Computed values

Calculations on Ta5Fe (space group #123) with PET-OMat-S (machine-learned potential) yield an enthalpy of formation of -0.04 eV/atom. With optPBE-vdW, we obtain for Se2S (space group C2) (remark: doubtful: it relaxed to a cell whose proportions differ from the given one's by over 8%) an enthalpy of formation of -0.02 eV/atom. With MS1, we obtain for Zn3MoO6 (space group #148) (remark: doubtful: it includes the strain energy of another functional's geometry) an enthalpy of formation of -1.53 eV/atom. Calculations on TaRuC (space group #189) with LAK (remark: doubtful: it includes the strain energy of another functional's geometry) yield an enthalpy of formation of 0.08 eV/atom. Calculations on Al5NAs4 (space group #44) with MACE-MPA-0 (machine-learned potential) yield an enthalpy of formation of -0.52 eV/atom. With PBEsol+D3(BJ), we obtain for SrAlGaS2Se2 (space group Ama2) (remark: doubtful: it includes the strain energy of another functional's geometry) an enthalpy of formation of -1.26 eV/atom. With SevenNet-0 (machine-learned potential), we obtain for Mn2Fe2Ni (space group I4mm) an enthalpy of formation of -0.12 eV/atom. With LDA, we obtain for GaAl3AsBi3 (space group #156) an enthalpy of formation of -0.03 eV/atom. With SevenNet-l3i5 (machine-learned potential), we obtain for CsAg2ScP2O8 (space group #164) an enthalpy of formation of -2.04 eV/atom. With PBEsol, we obtain for In2Mg (space group C2/m) an enthalpy of formation of -0.07 eV/atom. Calculations on ordered Mg0.2Zn0.8Se0.4Te0.6 (space group #119) with HSE06 yield an enthalpy of formation of -0.81 eV/atom. Calculations on NiMoF6 (space group R-3) with PBEsol yield an enthalpy of formation of -2.13 eV/atom. With PBEsol, we obtain for YAgSe2 (space group #156) an enthalpy of formation of -1.20 eV/atom. Calculations on Cs2CaCd2S4 (space group #12) with vdW-DF3-opt1 (remark: doubtful: it includes the strain energy of another functional's geometry) yield an enthalpy of formation of -1.33 eV/atom. With MS-PBEl, we obtain for NbW3Si8 (space group #47) an enthalpy of formation of -0.31 eV/atom. Calculations on Sr2SnO4 (space group #55) with r2SCAN yield an enthalpy of formation of -2.61 eV/atom.